Simulation summary

| crystal | symmetry | theory | result |
|---|---|---|---|
| C<sub>16</sub>H<sub>12</sub>Br<sub>2</sub>F<sub>2</sub>S<sub>2</sub> | P-1, #2 | r²SCAN+rVV10 shifted to the HSE06 gap | long-wavelength refractive index 1.87; ion-clamped dielectric constant 3.49; n at 589 nm 1.92; Δn(λ → ∞) 0.317; 589 nm birefringence 0.363; Abbe number V<sub>d</sub> 22 |
| In<sub>3</sub>NpCl<sub>7</sub> | Cm, #8 | r²SCAN+rVV10 shifted to the HSE06 gap | long-wavelength refractive index 2.16; ion-clamped dielectric constant 4.65; n at 589 nm 2.39; Δn(λ → ∞) 0.124; 589 nm birefringence 0.206; direct absorption onset at α = 1 μm⁻¹ 1.64 eV |
| Cs<sub>2</sub>AlPu<sub>3</sub>O<sub>12</sub> | R-3m, #166 | r²SCAN shifted to the HSE06 gap | long-wavelength refractive index 2.17; ion-clamped dielectric constant 4.73; n at 589 nm 2.35; Δn(λ → ∞) 0.161; 589 nm birefringence 0.317; direct absorption onset at α = 1 μm⁻¹ 2.62 eV |
| TlTbIn<sub>2</sub>Cl<sub>6</sub> | R3, #146 | r²SCAN+rVV10 shifted to the HSE06 gap | long-wavelength refractive index 2.02; ion-clamped dielectric constant 4.07; n at 589 nm 2.10; Δn(λ → ∞) 0.026; 589 nm birefringence 0.049; Abbe number V<sub>d</sub> 16 |